PBE gives neutral interstitial lithium (Li_i) in SnHfO4 [Cmmm, No. 65] (24-atom supercell) a displacement d_max of the most displaced host atom of 0.131 angstrom.

PBEsol gives neutral interstitial carbon (C_i) in hcp silver [P63/mmc, No. 194] (36-atom supercell) a displacement d_max of the most displaced host atom of 0.108 angstrom.

PBEsol gives neutral interstitial lithium (Li_i) in HfGeSi4N8 [I-4, No. 82] (28-atom supercell) a displacement d_max of the most displaced host atom of 0.388 angstrom.

r²SCAN+D3(BJ) predicts that neutral interstitial oxygen (O_i) in ordered W0.25Mo0.75Se2 [P-6m2, No. 187] (36-atom supercell) (remark: doubtful: the cells may differ in a second way, such as a distortion that only some of them made, so their differences needn't come from the stated change) has a displacement d_max of the most displaced host atom of 1.667 angstrom.

PBE gives neutral interstitial hydrogen (H_i) in CuAg3I4 [P-43m, No. 215] (32-atom supercell) a displacement d_max of the most displaced host atom of 1.232 angstrom.

PBE predicts that neutral interstitial oxygen (O_i) in GeSi11 [Pmm2, No. 25] (24-atom supercell) has a displacement d_max of the most displaced host atom of 0.455 angstrom.

PBEsol gives neutral interstitial hafnium (Hf_i) in hafnia [P42/nmc, No. 137] (24-atom supercell at +3% (001) epitaxial strain) a displacement d_max of the most displaced host atom of 0.210 angstrom.

PBE gives a neutral H interstitial in Mg6ZnS7 [R-3m] (42-atom cell) a displacement d_max of the most displaced host atom of 0.331 angstrom.

r2SCAN gives neutral interstitial silicon (Si_i) in Si5C3 [P-43m, No. 215] (32-atom supercell) a displacement d_max of the most displaced host atom of 1.524 angstrom.

PBE gives neutral interstitial aluminum (Al_i) in AlInYN3 [P3m1, No. 156] (24-atom supercell) a displacement d_max of the most displaced host atom of 0.590 angstrom.

r2SCAN predicts that neutral interstitial magnesium (Mg_i) in C15 LaMg2 (24-atom supercell) has a displacement d_max of the most displaced host atom of 1.273 angstrom.

PBEsol predicts that a neutral oxygen monovacancy (VO) (site 1 of 3) in NbTaLiNaO6 [C2, No. 5] (30-atom supercell) has a displacement d_max of the most displaced host atom of 0.219 angstrom.